Formula; Symmetry; Theory; Vertical energy gap from the conduction band edge to the next band up [eV]; Minimum energy spacing between the highest and second-highest valence bands near the band edge [eV]; Hole effective mass in the lightest direction [m_0]; Hole effective mass in the heaviest direction [m_0]; Depth of the highest opposite-spin valence state below the valence band maximum [eV]; Energy separation between the highest and second-highest valence bands at the VBM k-point [eV]
hexagonal InErO3; -; r2SCAN+rVV10; 1.19; 0.00; 1.45; 3.61; 0.00; 0.12
double perovskite TaScBa2O6; Fm-3m, #225; r2SCAN+rVV10; 0.00; 0.00; 2.07; 2.07; 0.00; 0.00
Zn2Li3SbO6; C2/m, #12; DFT-r2SCAN; 3.31; 0.03; 2.01; 3.94; 0.00; 0.35